Calculated properties

Within GGA-PBEsol, TiNiSb in P63mc is found to have a formation energy per atom of -0.52 eV per atom. Within GGA-PBEsol, In7P3Bi2Sb2 in R3m is found to have a formation energy per atom of -0.03 eV per atom. ordered In0.5Ga0.5P0.5Sb0.5 in Cc was studied in r²SCAN, where its formation energy per atom equals -0.31 eV per atom. BaSrGe in F-43m was studied in HSE, where its formation energy per atom equals -0.54 eV per atom. Within HSE, Lu2Rh3Ge in R-3m (remark: doubtful: it includes the strain energy of another functional's geometry) is found to have a formation energy per atom of -1.09 eV per atom. CaCdV2O7 in C2 was studied in r²SCAN, where its formation energy per atom equals -2.61 eV per atom. TiMnCoSn in F-43m was studied in HSE, where its formation energy per atom equals 0.12 eV per atom. Within r²SCAN, Al2STe2 in Imm2 is found to have a formation energy per atom of -0.76 eV per atom.